DFT results

Cadmium substituting for barium (Cd_Ba) in tetragonal barium titanate was studied in HSE06 (remark: the perfect host is probably unstable at 0 K), where its distance between Cd and its nearest neighbor O in the +2 charge state equals 2.32 Å, its off-centre displacement of the Cd atom at charge +2 equals 0.54 Å, its distance between Cd and its nearest neighbor O in the 0 charge state equals 2.29 Å and its off-centre displacement of the Cd atom at charge 0 equals 0.65 Å.